According to DD-RSH-CAM, carbon incorporated on the zinc sublattice in ZnMgSe2 (P-4m2) (alloy with ordered site occupancies) has a minimum C–Se interatomic distance in charge state +2 of 2.00 angstrom, a displacement of C from the lattice site in charge state +2 of 0.02 angstrom, a minimum C–Se interatomic distance in charge state +1 of 1.92 angstrom, a displacement of C from the lattice site in charge state +1 of 0.62 angstrom, a minimum C–Se interatomic distance in charge state 0 of 2.24 angstrom and a displacement of C from the lattice site in charge state 0 of 0.01 angstrom.